First-principles data

Task: estimate the DFT (PBEsol) result for TaZr2TiN4 (Cmmm).
Answer: ΔE<sub>f</sub> -1.67 eV/atom

Q: What does r2SCAN meta-GGA give for Y2CoZnC (P4/mmm)?
A: The ΔE<sub>f</sub> is -0.41 eV/atom.

Task: estimate the HSE06 hybrid DFT result for MgAgCu<sub>2</sub> (I-4m2, #119) (remark: doubtful: it includes the strain energy of another functional's geometry).
Answer: ΔE<sub>f</sub> -0.06 eV/atom

Q: What does DFT (PBEsol) give for ScBiS<sub>2</sub> (P1, #1)?
A: The ΔE<sub>f</sub> is -1.27 eV/atom.

Q: What does DFT (PBEsol) give for Sn3Ge2SiN8 (R3m) (remark: doubtful: two programs disagree under PBEsol)?
A: The ΔE<sub>f</sub> is -0.04 eV/atom.

Q: What does HSE06 hybrid DFT give for In<sub>2</sub>Al<sub>2</sub>PSb<sub>3</sub> (R3m, #160)?
A: The ΔE<sub>f</sub> is -0.25 eV/atom.

Task: estimate the LAK result for BeAu2SiTe4 (I-4).
Answer: ΔE<sub>f</sub> -0.13 eV/atom

Q: What does r2SCAN meta-GGA give for HfZrGe<sub>2</sub>As<sub>2</sub> (P4mm, #99)?
A: The ΔE<sub>f</sub> is -0.77 eV/atom.